RbCrSnTe₃ (space group P2₁/m, #11) | r2SCAN+rVV10 | other spins edge below the valence band top 0.08 eV | other spins edge above the conduction band bottom 0.85 eV
AgMnV2O7 (space group C2) | r2SCAN+U | other spins edge below the valence band top 0.07 eV | other spins edge above the conduction band bottom 1.12 eV
CsCuNiF₅ (space group Imma, #74) | r2SCAN+U | other spins edge below the valence band top 0.03 eV | other spins edge above the conduction band bottom 2.01 eV
AlMo4Te4Se4 (space group F-43m) | r²SCAN | other spins edge below the valence band top 0.00 eV | other spins edge above the conduction band bottom 0.82 eV
Nd4Os6O19 (space group I23) | r²SCAN | other spins edge below the valence band top 0.13 eV | other spins edge above the conduction band bottom 0.22 eV
Sr2FeAmO6 (space group Fm-3m) | r2SCAN+U | other spins edge below the valence band top 0.93 eV | other spins edge above the conduction band bottom 1.12 eV
K₂Cu₃CoF₁₂ (space group P-1, #2) | r2SCAN+U | other spins edge below the valence band top 0.50 eV | other spins edge above the conduction band bottom 0.81 eV
EuSbO₄ (space group P2₁/c, #14) | r²SCAN | other spins edge below the valence band top 0.77 eV | other spins edge above the conduction band bottom 1.99 eV
Rb₂CuCoCl₆ (space group C2/m, #12) | r2SCAN+U | other spins edge below the valence band top 0.38 eV | other spins edge above the conduction band bottom 1.67 eV
CsCeIn₂Br₆ (space group R3, #146) | r2SCAN+U | other spins edge below the valence band top 0.00 eV | other spins edge above the conduction band bottom 0.85 eV
SrCuPuS₃ (space group Cmcm, #63) | r²SCAN | other spins edge below the valence band top 1.11 eV | other spins edge above the conduction band bottom 0.62 eV
YbFeTeO₆ (space group P-31c, #163) | r2SCAN+U | other spins edge below the valence band top 0.61 eV | other spins edge above the conduction band bottom 1.90 eV
Tl₃Pu₂TiS₆ (space group C2/m, #12) | r²SCAN | other spins edge below the valence band top 1.02 eV | other spins edge above the conduction band bottom 0.47 eV
La₄Co₃FeO₁₂ (space group P-1, #2) | r2SCAN+U | other spins edge below the valence band top 0.25 eV | other spins edge above the conduction band bottom 0.88 eV
NaCuPuS₃ (space group Cmcm, #63) | r²SCAN | other spins edge below the valence band top 0.48 eV | other spins edge above the conduction band bottom 1.31 eV
Li₆ReO₆ (space group P-1, #2) | r²SCAN | other spins edge below the valence band top 2.43 eV | other spins edge above the conduction band bottom 0.35 eV
Ag₅NiCl₁₂ (space group C2/m, #12) | r2SCAN+U+rVV10 | other spins edge below the valence band top 0.07 eV | other spins edge above the conduction band bottom 0.08 eV
Ca3Mn2Si4O14 (space group C2/c) | r2SCAN+U | other spins edge below the valence band top 0.67 eV | other spins edge above the conduction band bottom 1.45 eV
NaPuMo₂O₈ (space group I-4, #82) | r2SCAN+U | other spins edge below the valence band top 2.37 eV | other spins edge above the conduction band bottom 0.23 eV
Ba₂FeV₂O₉ (space group P2₁/m, #11) | r2SCAN+U | other spins edge below the valence band top 0.20 eV | other spins edge above the conduction band bottom 1.03 eV
EuY3V4O16 (space group C222) | r²SCAN | other spins edge below the valence band top 0.18 eV | other spins edge above the conduction band bottom 2.46 eV
Tl₂CrUCl₈ (space group P-1, #2) | r2SCAN+U+rVV10 | other spins edge below the valence band top 1.27 eV | other spins edge above the conduction band bottom 0.95 eV
C₂₂H₂₈CoN₂O₁₀ (space group P-1, #2) | r2SCAN+rVV10 | other spins edge below the valence band top 0.49 eV | other spins edge above the conduction band bottom 0.00 eV
silver chromium diselenide (space group P-3m1, #164) | r²SCAN | other spins edge below the valence band top 0.09 eV | other spins edge above the conduction band bottom 1.03 eV
EuI₃O₉ (space group P2₁/c, #14) | r²SCAN | other spins edge below the valence band top 0.05 eV | other spins edge above the conduction band bottom 3.46 eV
LiGaVO₄ (space group C2/m, #12) | r2SCAN+U | other spins edge below the valence band top 1.51 eV | other spins edge above the conduction band bottom 0.63 eV
cobalt antimonate (space group P321, #150) | r2SCAN+U | other spins edge below the valence band top 0.06 eV | other spins edge above the conduction band bottom 0.02 eV
SrAmO₄ (space group Pbcm, #57) | r²SCAN | other spins edge below the valence band top 1.08 eV | other spins edge above the conduction band bottom 1.41 eV
Ag₃IrF₇ (space group Cm, #8) | r²SCAN | other spins edge below the valence band top 0.16 eV | other spins edge above the conduction band bottom 0.92 eV
C₁₂H₈Br₂CoN₄ (space group Pnnm, #58) | r2SCAN+rVV10 | other spins edge below the valence band top 0.11 eV | other spins edge above the conduction band bottom 0.07 eV
Rb₃LiCr₂Br₉ (space group P-3m1, #164) | r2SCAN+U+rVV10 | other spins edge below the valence band top 1.10 eV | other spins edge above the conduction band bottom 2.38 eV
PbPaCl₆ (space group C2/m, #12) | r2SCAN+rVV10 | other spins edge below the valence band top 2.53 eV | other spins edge above the conduction band bottom 0.39 eV